Computed values

When Mg2MnNb2O8 (C2/c) (at 300 K) is calculated with r2SCAN+U, the a-axis κ_ph within one 100 nm crystallite is 2.9 W/m-K, the b-axis lattice thermal conductivity of a single 100 nm grain is 3.4 W/m-K and the single-grain lattice thermal conductivity κ_l (c axis, 100 nm grain) is 4.6 W/m-K.